Calculated properties

Within r²SCAN, Co4AgIr in P4/mmm, no. 123 is found to have a DOS within ~0.2 eV of EF of 0.853 states/eV per atom, a spin polarization P close to the Fermi level of -56.33 % and a maximum spin magnetic moment on a single atom of 1.961 μ_B.

InGa6Sb7 in R3m, no. 160 was studied in GGA-PBEsol, where its formation energy equals -0.10 eV atom⁻¹.

Within r²SCAN, In4Al2P3As3 in P3m1, no. 156 is found to have a theoretical Eg^dir of 1.038 eV.

Within r²SCAN, Sc2HfNiCu2Al3 in Cm, no. 8 is found to have a formation energy of -0.55 eV atom⁻¹.

Within M06-HF, Cs2Rb2KCuBi2 in R-3m, no. 166 is found to have a theoretical Eg^dir of 4.819 eV.

Rb2AsSnH in P2_1/m, no. 11 was studied in HSE12, where its theoretical bandgap energy equals 1.26 eV.

Within MACE-MPA-0+D3(BJ) (machine-learned potential), ZrS2 in P63mc is found to have a volume per atom of 22.4 Å³ per atom.

FeCoNi4 in P2_1/m, no. 11 was studied in r²SCAN, where its DOS within ~0.4 eV of EF equals 0.864 states/eV per atom, its spin polarization P close to the Fermi level equals -68.94 % and its maximum spin magnetic moment on a single atom equals 3.093 μ_B.

Nb7Ni in R-3m, no. 166 (+1% axial strain in the [11-20] direction) was studied in r²SCAN, where its volume per atom equals 17.2 Å³ per atom.

Within HSE06+D3, CO2 in P42/mnm (started as P41212) is found to have a theoretical bandgap energy of 8.33 eV.

RbHg4P3 in R-3m, no. 166 was studied in GGA-PBEsol, where its DOS within ~0.2 eV of EF equals 0.154 states/eV per atom.

AlInS2 in R-3m was studied in HSE, where its DOS within ~0.2 eV of EF equals 0.029 states/eV per atom.